DFT results

Compound & Space group & Case & Method & Remark & net magnetic moment μ [μB per atom] & lab value \\
\hline
(110)-oriented L10 NiPt surface & P4/mmm, #123 & 3.8 Å film & DFT-PBEsol & - & 0.60 & - \\
WTiNbVO$_8$ & Pm, #6 & - & DFT (LDA) & - & 0.15 & - \\
Co$_3$Se$_4$ (tricobalt tetraselenide) & C2/m, #12 & - & DFT-PBE & - & 0.03 & - \\
SrCaTiMnO6 & Pmmm & - & DFT-PBEsol & - & 0.30 & - \\
MnP (manganese phosphide) & - & (100)-oriented slab, about 8 Å thick, with Te for the outermost P & DFT-PBE & - & 1.15 & - \\
BaEuO$_2$ & P4/mmm, #123 & - & DFT-HSE06 & - & 1.75 & - \\
(110)-oriented IrCoAl$_2$ surface & P4/mmm, #123 & 4.1 Å film & DFT-PBEsol & - & 0.23 & - \\
MnFe$_3$ & P4/mmm, #123 & - & DFT-PBEsol & - & 1.82 & - \\
(001)-oriented Li$_2$MnCoAs$_2$ surface & P$\bar{4}$m2, #115 & 12.5 Å film & DFT-PBE & doubtful & 0.23 & - \\
(001)-oriented FeCo$_2$ surface & I4/mmm, #139 & 5.3 Å film & DFT (LDA) & - & 1.96 & - \\
CdMnCl$_4$ & P2/m, #10 & two-dimensional structure, 2 layers & DFT-HSE06 & - & 0.83 & - \\
(110)-oriented half-Heusler MnPtSb surface & - & 4.4 Å film & DFT (LDA) & - & 1.35 & - \\
(110)-oriented CoNiSi$_2$ surface & Pmm2, #25 & 4.3 Å film & DFT (LDA) & - & 0.00 & - \\
L12 Fe$_3$Pt & - & - & DFT-r2SCAN & - & 2.27 & saturation moment per atom 2.2 μB (Cu3Au (L1_2) type, ordered, extrapolated to 0 K, magnetization) \\
MoNi & - & (001)-oriented slab, about 11 Å thick ({001} on the underlying tetragonal axes), with W for the outermost Mo & WC & - & 0.00 & - \\
(11$\bar{2}$0)-oriented FeNiCu surface & P3m1, #156 & 6.2 Å film & DFT-PBEsol & - & 1.12 & - \\
MnFeGaAs & P2$_1$, #4 & - & DFT (LDA) & - & 0.74 & - \\
EuCuO2 & R-3m & (11-20) surface, 3.7 Å film & DFT-r2SCAN & - & 1.50 & - \\
TiVO$_4$ & Pc, #7 & - & DFT-r2SCAN & - & 0.17 & - \\
(001)-oriented B20 manganese monosilicide surface & - & 11.2 Å film & DFT-r2SCAN & - & 1.02 & - \\
Ti$_3$Co$_3$Si$_2$Ge & P$\bar{6}$, #174 & - & DFT-PBE & - & 0.05 & - \\
MnNi$_2$Pd$_3$Ge$_3$ & Amm2, #38 & - & DFT-PBEsol & - & 0.43 & - \\
FeCo$_3$ & - & (001)-oriented slab, about 8 Å thick ({111} on the underlying cubic axes), with Mn for the outermost Fe & rSCAN & - & 2.23 & - \\
(100)-oriented CoFe surface & Cmmm, #65 & 5.6 Å film & DFT-PBE & - & 2.35 & - \\
1T-ferrous chloride & - & two-dimensional structure, 4 layers & DFT (LDA) & - & 1.33 & - \\
Pd$_2$Ni$_3$ & C2/m, #12 & - & DFT-PBEsol & - & 0.55 & - \\
CeS & - & (110) film, about 10 Å thick, with Mn for the outermost Ce & DFT-PBE & doubtful & 0.48 & - \\
(110)-oriented MnFeNi$_2$ surface & Pmmm, #47 & 8.3 Å film & LDA (VWN) & - & 1.94 & - \\
FePtNi$_2$ & Imma, #74 & - & DFT-PBEsol & - & 1.15 & - \\
BeCo & Pm-3m & (110) surface, 11.0 Å film & DFT (LDA) & - & 0.22 & - \\
Mn$_3$Co$_3$AsP$_2$ & P$\bar{6}$2m, #189 & - & revTPSS & - & 1.04 & - \\
PdAu & - & (001)-oriented slab, about 12 Å thick ({111} on the underlying cubic axes), with Ni for the outermost Pd & WC & - & 0.15 & - \\